## Bi (R-3m), cleavage on the (10-11) plane, A7 structure
r2SCAN results
remark: this method missed its lab check; may depend on the slab's thickness; leaves out plastic flow and lattice trapping
Griffith mode-I fracture toughness (lowest over the crack front's directions): 0.177 MPa m^0.5
Griffith mode-I fracture toughness (highest over the crack front's directions): 0.213 MPa m^0.5

## trigonal HfS2 (P-3m1), mode I cleavage on (10-10), 1T polytype
r2SCAN+rVV10 results
remark: this method missed its lab check; may depend on the slab's thickness; leaves out plastic flow and lattice trapping
Griffith mode-I fracture toughness (lowest over the crack front's directions): 0.334 MPa m^0.5
Griffith mode-I fracture toughness (highest over the crack front's directions): 0.481 MPa m^0.5